DFT results

Crystal, Symmetry, Case, Theory, Remark, Result
CuGe3As4, Pmn21, "Ga_As center (site 1 of 3), 1 of 16 replaced", r²SCAN, -, average of the 4 shortest interatomic distances from the doping site 2.429 Å; change in cell volume per atom 0.294 %
RbSrCl3, Pnma, "(001) surface, 11.4 Å film", GGA-PBEsol, -, electron affinity 2.06 eV
Mn2Fe2Co(10-11) surface, R-3m, 6.3 Å thin film, GGA-PBEsol, doubtful, average nearest-neighbor distance ⟨dNN⟩ 2.372 Å; film thickness (nucleus to nucleus) 5.863 Å; separation of the closest pair of atoms 2.348 Å
alpha-BaZrP2O8, -, "Cl_O center (site 2 of 3), 1 of 32 replaced", HSE, -, cell length a 8.942 Å; unit-cell edge length b 5.261 Å; cell length c 8.009 Å; average distance from the impurity site to its closest neighbour 2.087 Å; change in cell volume per atom 3.123 %
Fe4Si5Ge3, C2, -, r²SCAN, -, compression modulus 140 GPa
Ta3W2Mo3(010) surface, Immm, 11.2 Å thin film, r²SCAN+SOC, doubtful: it includes the strain energy of another functional's geometry, surface energy γ 3.12 J m-2
HfZrW2C4, C2/m, "neutral Zr-on-W antisite, 32-atom cell", r²SCAN+SOC, -, density of states N(E) averaged over approximately EF ± 0.4 eV 0.285 states/eV per atom
In2Ga3Al3P8, Pm, "Ge_In center (site 1 of 2), 1 of 4 replaced", r²SCAN+SOC, doubtful: it includes the strain energy of another functional's geometry, substitution energy 1.46 eV